MS1 run on SSbSc₂ [R3m], neutral V_S, 28-atom supercell, referenced to the pure elements (remark: doubtful: it includes the strain energy of another functional's geometry) finished: defect formation energy = 4.5 eV
vdW-DF3-opt1 run on CdSb₂ [P-3m1] finished: density of states within about 0.2 eV of the Fermi level = 0.427 states/eV per atom
DFT (r2SCAN) run on AgBSe₂, neutral Ag_Se (3-fold site) in a sheet, calculated in a cell of 32 atoms finished: computed widest gap near the Fermi level = 1.000 eV, computed gap between filled and empty levels = 0.429 eV
hybrid DFT (HSE06) run on Bi₅Sb₇(010) slab [Cm], slab thickness = 19.9 Å finished: computed band gap = 0.5 eV
DFT (r2SCAN) run on GaInO₆W(100) slab [P-42₁m], slab thickness = 7.0 Å (remark: doubtful: the cells may differ in a second way, such as a distortion that only some of them made, so their differences needn't come from the stated change) finished: electron affinity = 5.1 eV
TASK run on WGe2 [Cmcm] finished: computed band gap = 0.0 eV
DFT (PBEsol) run on AlFeMgO₄ [Imma] (remark: not the ground state) finished: shear modulus (Hill average) = 87.44 GPa, Young's modulus (Hill average) = 226.7 GPa, largest spin moment on one atom = 3.719 μB, Poisson's ratio (Hill average) = 0.296, longitudinal speed of sound in a polycrystal = 8.575 km/s, transverse speed of sound in a polycrystal = 4.615 km/s
hybrid DFT (HSE06) run on LuO₃Y [R3c], neutral V_Lu, 30-atom supercell, referenced to the pure elements finished: defect formation energy = 14.1 eV
HSE12s run on rock-salt scandium monosulfide finished: density of states within about 0.4 eV of the Fermi level = 0.438 states/eV per atom
SevenNet-0 (machine-learned potential) run on MoPdTiZr(110) slab [F-43m], slab thickness = 4.5 Å finished: surface energy = 1.6 J/m2
hybrid DFT (HSE06) run on Pb3CdSeTe3 [Amm2], (010) surface, 13.2 Å film finished: ionization energy = 4.9 eV
r²SCAN+SOC run on Hf₆Ir₅Rh [P-1], neutral Hfᵢ, 24-atom supercell, referenced to the pure elements (remark: doubtful: it includes the strain energy of another functional's geometry) finished: defect formation energy = 5.5 eV